First-principles data

According to r²SCAN ΔSCF, an O atom (of a hydroxyl; neighbours Zn at 1.96 Å (which has 4 O), Zn at 2.00 Å (5 O), In at 2.29 Å (6 O); H at 1.020 Å; 1.02 Å from the defect) at interstitial H (charge +1; as a hydroxyl; nearest metals Zn at 2.4 Å, Zn at 2.4 Å, Zn at 2.5 Å, In at 2.7 Å and Zn at 2.8 Å) in amorphous In-Ga-Zn oxide (In:Ga:Zn = 1:1:2) (remark: a learned potential made the glass; includes a lasting rearrangement of the glass; without the cell's charged background, about 0.2 eV higher per unit of positive charge) has an O 1s core-level shift (CLS) from the mean O binding energy in the pristine film of 0.78 eV.
At the r²SCAN ΔSCF level, an O atom (of a hydroxyl; neighbours Zn at 2.05 Å (which has 4 O), In at 2.23 Å (6 O), In at 2.27 Å (4 O); H at 0.974 Å; 0.97 Å from the defect) at interstitial H (charge -1; as a hydroxyl; nearest metals In at 2.6 Å, Zn at 2.7 Å, In at 2.7 Å, Zn at 2.9 Å and Zn at 2.9 Å) in amorphous InZnO_x (In/Zn = 1/3) (remark: a learned potential made the glass; it may ionize in a larger cell; metals trap two of the electrons, and in HSE06 such forms are almost never as stable as charge +1; includes a lasting rearrangement of the glass; without the cell's charged background, about 0.2 eV higher per unit of positive charge) shows an O 1s core-level shift (CLS) from the mean O binding energy in the pristine film of 1.49 eV.
According to LAK ΔSCF on r²SCAN geometries, an O atom (neighbours Ga at 1.83 Å (which has 4 O), Ga at 1.89 Å (5 O), In at 2.14 Å (5 O)) in amorphous InGaO_x (In/Ga = 1/5) (quenched structure 4, no defects) (remark: not checked against measurements; a learned potential made the glass) has an O 1s core-level shift (CLS) from the mean O binding energy in the pristine film of -0.09 eV.
According to HSE06 ΔSCF on r²SCAN geometries, Be on Ga's site next to Ca on Ga's site in β-Ga2O3 (C2/m) (charge 0, on the Ga site with 4 O at 1.84 to 1.87 Å and the Ga site with 6 O at 1.94 to 2.08 Å, atom: O with 1 O at 1.51 Å, 1 Be at 1.72 Å, 1 Ga at 2.16 Å and 1 Ca at 2.40 Å, 1.7 Å from the defect) (remark: such values missed their lab check) has an O 1s XPS chemical shift vs. the equivalent site in the defect-free crystal of 2.27 eV and an O 1s core-level binding energy shift relative to the average over O sites in the perfect crystal of 2.04 eV.
According to LAK ΔSCF on r²SCAN geometries, an O atom (neighbours In at 2.01 Å (which has 4 O), Zn at 2.01 Å (4 O), Zn at 2.12 Å (4 O), Zn at 2.27 Å (4 O); 2.29 Å from the defect) at an O vacancy (charge 0; the missing O was bonded to 1 In and 3 Zn; nearest metals Zn at 1.7 Å, Zn at 1.9 Å, Zn at 2.0 Å, In at 2.6 Å and Zn at 3.1 Å) in amorphous InZnO_x (In/Zn = 1/5) (remark: not checked against measurements; a learned potential made the glass; it may ionize in a larger cell) has an O 1s core-level shift (CLS) from the mean O binding energy in the pristine film of -0.39 eV.
At the r²SCAN ΔSCF on HSE06 geometries level, an O atom (bonded to 2 Si at 1.62 to 1.66 Å with an angle of 129°; 5.2 Å from the defect's centre; 0.8 Å into the amorphous SiO2 from the interface) at interstitial H (charge 0; spin moment 1 μB; 0.9 Å into the amorphous SiO2 from the interface) in a stack of SiO₂/Si₀.₇₅Ge₀.₂₅(001) strained to Si (remark: atoms' shifts narrowly missed their lab check; one small model of the interface; the alloy is an ordered stand-in; the mean of any spin-split line) shows an O 1s chemical shift from the average binding energy in the bulk-like region of the amorphous SiO₂ in the absence of the defect of -1.20 eV.
At the HSE06 ΔSCF on r²SCAN+rVV10 geometries level, an O atom (in C3H7O2V; bonded to V) of the adsorbed product of the step O-VO(OiPr)2* + H → O-VO(OiPr)* + iPrOH (earlier: VO(OiPr)3 binds at O-H and loses OiPr as iPrOH) on α-cristobalite SiO₂(101) with 4.9 Q³ silanols/nm² (coverage = 0.61/nm2) (remark: not checked against measurements; the product may have lower forms) shows a core-level O 1s binding-energy shift (relative to O bonded to V in gaseous VO(OiPr)3) of -0.32 eV.
According to HSE06 ΔSCF on r²SCAN+rVV10 geometries, an O atom (bonded to Mo, and to La of the surface) of intact adsorbed MoO2Cl2 on hydroxylated hexagonal La₂O₃(0001) (10.0 OH/nm²) (coverage = 0.83/nm2) (remark: not checked against measurements; one of several forms of this termination; the surface is metastable, as it has a lower form; partly dissociated, with a bond stretched by over 18%; a bond of the surface opens; a little less sure, as it converged slowly) has an O 1s core-electron binding energy shift (ΔCEBE) relative to O bound to Mo in an isolated MoO₂Cl₂ molecule of -4.21 eV.